Calculations on Er₂OS₂ in P2₁/c, #14 with r2SCAN (remark: 4f levels left out) yield a calculated band gap of 3.02 eV.
Calculations on the calcium tin fluoride CaSnF₆ in P-31c, #163 with HSE06 yield a calculated band gap of 8.07 eV.
With HSE06, we obtain for the barium aluminum oxide Ba₁₂Al₁₄O₃₃ in P1, #1 a calculated band gap of 4.17 eV.
Calculations on Be2TeSe in I-42d with r2SCAN+rVV10 yield a calculated band gap of 2.55 eV.
With HSE06, we obtain for arsenic pentoxide in P2₁/c, #14 a calculated band gap of 3.28 eV.
With HSE06, we obtain for the lithium yttrium hydride LiYH₄ in P2/c, #13 a calculated band gap of 2.53 eV.
With HSE06, we obtain for Cs₂Hg₂I₄Br₂·H₂O in Pc, #7 a calculated band gap of 2.86 eV.
Calculations on BaSrCa₅Bi₂SiO₆ in Cm, #8 with HSE06 yield a calculated band gap of 1.36 eV.
Calculations on SrCa₂Br₂F₄ in I4/mmm, #139 with HSE06 yield a calculated band gap of 6.02 eV.
With r2SCAN, we obtain for germanium nitride in P-6, #174 a calculated band gap of 1.96 eV.
Calculations on terbium(III) selenide in Fddd, #70 with HSE06 (remark: 4f levels left out) yield a calculated band gap of 2.05 eV.
Calculations on CuHfF7 in P21 with HSE06 yield a calculated band gap of 3.59 eV.
Calculations on CaTh₄(AsO₄)₆ in P1, #1 with HSE06 yield a calculated band gap of 6.07 eV.
With B3LYP, we obtain for LiCd11Zn11BO24 in P1 a calculated band gap of 2.08 eV.
With PBEsol, we obtain for PdPt3Hg4 in P4/mmm a calculated band gap of 0.00 eV.
With HSE06, we obtain for the sodium scandium chloride Na₃ScCl₆ in R-3, #148 a calculated band gap of 5.72 eV.